Simulation summary

crystal & case & functional & remark & d_avg of the bonds involved in the stretching mode [Å] \\
\hline
β-phase Si3N4 (0001) surface with areal densities of 6.0 NH2/nm² and 6.0 NH/nm² & band of the antisymmetric Mo-F stretch of F bonded to Mo (mixed with the torsion of NH2 bonded to Si; one mode per cell) at the reacting site after the step N-MoF5* + NH3 → N-MoF4(NH2)* + HF (earlier: MoF6 binds at N-H and loses F as HF; one surface proton had also moved), supercell cross-section 1.5 nm² & rev-vdW-DF2 & the product may have lower forms & 1.984 \\